{"formula": "NbVN2", "sg": "P3m1", "case": "(11-20) surface, 6.1 Å film", "xc": "MACE-MPA-0 (machine-learned potential)", "E_surf [J m⁻²]": 1.29}
{"formula": "ordered ZnS₀.₈Se₀.₂", "sg": "Imm2, #44", "case": "(100) facet, 3.8 Å slab", "xc": "DFT-PBEsol", "E_surf [J m⁻²]": 0.41}
{"formula": "MoP", "sg": "P-6m2", "case": "(11-20) surface, 8.0 Å film", "xc": "DFT-PBEsol", "E_surf [J m⁻²]": 2.74}
{"formula": "MoTiC", "sg": "P3m1, #156", "case": "(112̄0) facet, 6.0 Å slab", "xc": "DFT-PBE", "E_surf [J m⁻²]": 3.03}
{"formula": "ThCr2Si2-type Co₂SrP₂", "sg": "I4/mmm, #139", "case": "(101) facet, 10.6 Å slab", "xc": "SevenNet-0 (machine-learned potential)", "E_surf [J m⁻²]": 0.79}
{"formula": "ordered AlP₀.₈As₀.₂", "sg": "R3m, #160", "case": "(112̄0) facet, 7.8 Å slab", "xc": "DFT (LDA)", "E_surf [J m⁻²]": 1.02}
{"formula": "GaIn₂PAs₂", "sg": "P3m1, #156", "case": "(112̄0) facet, 8.3 Å slab", "xc": "MACE-MPA-0 (machine-learned potential)", "E_surf [J m⁻²]": 0.49}
{"formula": "ordered Ta₀.₅Nb₀.₅As₀.₅P₀.₅", "sg": "Imm2, #44", "case": "(010) facet, 6.8 Å slab", "xc": "DFT-PBEsol", "remark": "doubtful: it includes the strain energy of another functional's geometry", "E_surf [J m⁻²]": 2.68}
{"formula": "ordered Ta₀.₅Nb₀.₅C", "sg": "R3̄m, #166", "case": "(101̄0) facet, 5.5 Å slab", "xc": "revPBE", "remark": "doubtful: it includes the strain energy of another functional's geometry", "E_surf [J m⁻²]": 3.03}
{"formula": "NiPtCoMn", "sg": "Pmm2, #25", "case": "(110) facet, 8.5 Å slab", "xc": "SevenNet-l3i5 (machine-learned potential)", "E_surf [J m⁻²]": 1.74}
{"formula": "α-quartz SiO2", "sg": "P3221", "case": "(0001) surface, 14.7 Å film", "xc": "PET-MAD-S 1.6 (machine-learned potential)", "E_surf [J m⁻²]": 2.53, "expt.": "SiO2 (quartz, P3121): mean surface energy 0.78 J/m² (powder)"}
{"formula": "fct PtFe", "case": "(110) facet, 5.7 Å slab", "xc": "LDA (VWN)", "remark": "doubtful: it includes the strain energy of another functional's geometry", "E_surf [J m⁻²]": 2.79}
{"formula": "Al2NP", "sg": "R3m", "case": "(11-20) surface, 8.6 Å film", "xc": "PBE+D3", "remark": "doubtful: it includes the strain energy of another functional's geometry", "E_surf [J m⁻²]": 0.64}
{"formula": "TaC", "sg": "F-43m", "case": "(110) surface, 5.1 Å film", "xc": "DFT-PBE", "remark": "doubtful: it includes the strain energy of another functional's geometry", "E_surf [J m⁻²]": 2.26, "expt.": "TaC (phase not stated): mean surface energy 1.29 J/m² (1373 K)"}
{"formula": "In₃Lu", "sg": "Pm3̄m, #221", "case": "(111) facet, 5.2 Å slab", "xc": "DFT-PBE", "remark": "doubtful: it includes the strain energy of another functional's geometry", "E_surf [J m⁻²]": 0.70}
{"formula": "vacancy-ordered double perovskite PtCs₂Br₆", "sg": "Fm3̄m, #225", "case": "(110) facet, 15.0 Å slab", "xc": "DFT-PBEsol", "E_surf [J m⁻²]": 0.11}